RPBE ΔSCF on r2SCAN+rVV10 geometries run on Ru(0001)-(2×2) with 0.25 ML of O in hcp sites, surface Ru atom (bonded to H and 9 Ru; 1.2 Å below the adsorbate-free surface's top heavy atom; one of 3 alike) beside intact adsorbed Al(NMe2)3, coverage 0.99 per nm² (remark: its lab check passed, but had no case like this) finished: Ru 3d5/2 binding energy (referenced to the Fermi level, calibrated to one measured line) = 279.61 eV, Ru 3d5/2 core-level shift with respect to the substrate line = -0.39 eV